DFT results

HSE06 on r2SCAN geometries predicts that an In atom (bonded to 6 O; 3.29 Å from the defect) at an O vacancy with one H 2.4 Å away (charge -1; as H on metal; the missing O was bonded to 3 In and 1 Ga; the metals nearest to the vacant site are Ga at 1.4 Å, In at 1.9 Å, In at 2.1 Å, In at 2.5 Å and Ga at 3.4 Å) in non-crystalline InGaZnO4 (remark: such values missed their lab check, which had only other elements; a learned potential made the glass; it may ionize in a larger cell; metals trap two of the electrons, and in HSE06 such forms are almost never as stable as charge +1) has a quadrupole coupling C_Q of ¹¹⁵In of 247 MHz.
B3LYP-D4/C-PCM predicts that the transition state in the aqueous cleavage of the Si-O bond of Si(C(CH3)3)(CH3)2-OSiH3 (a cluster model of a silylated oxide or low-k film) by HF (3 further explicit waters, etchant at 1 mol/L, direct path with no adduct; at this point: Si-F forms, Si-O breaks and 4 H transfers) has a Si-O distance (bond to the leaving group) of 1.924 Å, a magnitude of the imaginary frequency of 549 cm-1, a Si-F distance (forming bond) of 1.883 Å and an angle between the forming bond and the bond to the leaving group of 166 degrees.
harmonic transition-state theory on r2SCAN+rVV10//rev-vdW-DF2 predicts that the reaction MoCp2Cl2* → MoCpCl2* + (Cp)* on Mo(110) precovered with 11.4 H per nm² (surface cell area 1.75 nm²) (remark: the same calculation in rev-vdW-DF2 missed its lab check on clean surfaces' barriers; any barrier to entering the layer is left out; DFT didn't follow the whole path; may be too fast, as any rise to the separated fragments isn't counted) has a log10 of the reaction probability per collision from the gas (300 °C, if the layer doesn't block it) of 0.0.
r2SCAN meta-GGA gives an O atom (bonded to 1 In and 2 Zn; to 2 In and 2 Zn without the defect; 3.39 Å from the defect) at an O vacancy holding two H (charge +2; as one H on metal and a hydroxyl; the missing O was bonded to 1 In and 2 Zn; nearest metals Zn at 1.7 Å, In at 2.1 Å, Zn at 2.5 Å, In at 3.4 Å and In at 3.5 Å) in amorphous In-Zn mixed oxide with a molar In-to-Zn ratio of 2:1 (remark: such values missed their lab check; a learned potential made the glass) a quadrupole coupling C_Q of ¹⁷O of 4.70 MHz and a field-gradient asymmetry η of 0.80.
PBE0-D3(BJ)/SMD//B3LYP-D4 with 12 explicit outer waters predicts that the acid–base equilibrium [Cr(HSO4)(H2O)5]²⁺ ⇌ H⁺ + [Cr(SO4)(H2O)5]⁺ in aqueous medium (ligand, in any protonation state: sulfate) (remark: the same calculation in ωB97M-V/SMD missed its lab check; the method's mean absolute error on like measurements is 2.2 log units; a structure keeps a stray imaginary mode) has a pKa at 25 °C of -4.6.
rev-vdW-DF2 gives the band of the O-H stretch of weakly hydrogen-bonded OH bonded to Mo and Si (2 modes per cell) at the reacting site after the step O-H* + MoO2Cl2 → O-MoO2Cl* + HCl on 4H-SiC(0001) slab with one OH adsorbed on every first-layer Si atom (cell area 1.0 nm²) (remark: an idealized termination; the product may have lower forms) a mean length of the stretching bonds of 0.988 Å.
r2SCAN+rVV10//rev-vdW-DF2 gives Si3H8* dissociation to SiH3SiH2* + SiH3* on Si-precovered CoSi(100) (Co/Si termination, 13.7 Si adatoms nm⁻²) (surface cell area 1.17 nm²) (remark: the same calculation in rev-vdW-DF2 missed its lab check on clean surfaces' barriers; the slab's lower magnetic state isn't used; it binds differently on the clean surface) an energy of the transition state less that on the clean surface, both relative to the gas of 3.92 eV.
r2SCAN ΔSCF predicts that F on O's site next to Y on Hf's site in HfZrO4 (space group Pc) (polar orthorhombic phase, Hf and Zr in alternate (001) planes, charge -2, on the O site with 2 Zr at 2.04 to 2.16 Å and 1 Hf at 2.13 Å, atom: F with 2 Zr at 2.18 to 2.19 Å, 1 Y at 2.35 Å and 4 O at 2.51 to 2.66 Å, part of the defect) (remark: such values missed their lab check, which had only other elements) has a core-level F 1s binding-energy shift (relative to F on O's site at charge +1) of -0.70 eV, an initial-state part of the F 1s shift (relative to F on O's site at charge +1) of -0.68 eV and a final-state (screening) part of the F 1s shift (relative to F on O's site at charge +1) of -0.02 eV.
ωB97M-V/SMD//B3LYP-D4 with no outer waters gives [Nb(C6H4O2)(C6H5O2)(OH)2(H2O)] (solvent: water) (distorted octahedral, singlet, ligand bound by 3 phenolic O, protonated at phenolic O; ligand, in any protonation state: catecholate) a HOMO energy of -8.078 eV, a LUMO energy (may be a diffuse state) of 0.270 eV, a continuum solvation energy of -101.8 kJ/mol and a dipole moment of 7.54 D.
r2SCAN ΔSCF on r2SCAN+rVV10 geometries gives an N atom (bonded to H, and to 3 Ir of the surface) of intact adsorbed NH on (111) surface of iridium with 25% of its fcc hollows occupied by oxygen in a 2×2 superstructure (adsorption density 0.98 nm⁻²) (remark: not checked against measurements) a core-level N 1s binding-energy shift (relative to N bonded to 3 H in gaseous NH3, after adding the adsorbate-free surface's work function) of -1.79 eV, an initial-state part of the N 1s shift (relative to N bonded to 3 H in gaseous NH3, after adding the adsorbate-free surface's work function) of 3.72 eV and a final-state (screening) part of the N 1s shift (relative to N bonded to 3 H in gaseous NH3, after adding the adsorbate-free surface's work function) of -5.51 eV.
ωB97M-V/SMD//B3LYP-D4 with 12 explicit outer waters predicts that the formation of [TiO(C2H3NO2)(OH)2]²⁻ and 2 H2O from [TiO(OH)4]²⁻ and C2H5NO2 in aqueous solution (ligand, in any protonation state: acetohydroxamate) (remark: not checked against measurements, and ωB97M-V/SMD's mean absolute error on binding constants is 2.5 log units) has a log10 of the equilibrium constant at 25 °C of 6.5 and a standard Gibbs energy of reaction at 25 °C of -37.2 kJ/mol.
BEEF-vdW on rescaled rev-vdW-DF2 geometries predicts that substitutional Nb at a lattice site 4.0 Å below the ferromagnetic Ni(111) surface (remark: the same calculation in rev-vdW-DF2 missed its lab check on pure metals) has a substitution energy (Nb taken from solid Nb, Ni returned to ferromagnetic solid Ni) of -0.65 eV.